Computed values

* short-circuited Pt/o-Hf0.5Zr0.5O2/Pt heterostructure (polar Pca2_1 phase, all layers (111)-oriented), 6 cation planes thick, ordered alloy, fcc Pt strained to fit the film, abrupt single-domain model, polarization counted from cubic fluorite, polarized from bottom to top, with one O vacancy just above cation plane 5 from the bottom (by its place in the cubic fluorite), on a site that is fourfold in the bulk, one per 45 Å², neutral cell: r²SCAN+rVV10 (remark: not checked against measurements; an electrode reconstructed) vacancy formation energy E_f (O2 reference at 0 K, no correction) 5.62 eV, Bader electron transfer from the defect to the bottom electrode atoms 0.19, defect-induced Bader electron gain of the top electrode's own atoms 0.58
* short-circuited W(110)/wurtzite AlN(0001)/W(110) capacitor, 8 cation planes thick, bcc W strained to fit the film, abrupt single-domain model, polarized from bottom to top, with one N vacancy in the layer of cation plane 4 from the bottom, one per 42 Å², neutral cell: r²SCAN+rVV10 (remark: not checked against measurements) vacancy formation energy E_f (N2 reference at 0 K, no correction) 6.03 eV, Bader electron transfer from the defect to the bottom electrode atoms 0.31, defect-induced Bader electron gain of the top electrode's own atoms 0.10